| Compound | Symmetry | Theory | Remark | Heat of formation [eV per atom] |
|---|---|---|---|---|
| TaMoSe₃Te | P3m1 | PET-MAD-S 1.6 (machine-learned potential) | doubtful: it includes the strain energy of another functional's geometry | -0.66 |